First-principles data

Compound & Case & Method & Remark & Adsorption energy (negative if bound) [eV] \\
\hline
MoOCl4 adsorbed on fluorinated α-Al2O3(0001), with 15.3 bridging F per nm² & coverage 0.73 per nm², intact & RPA@PBEsol//r2SCAN+rVV10 & not checked against measurements & -0.31 \\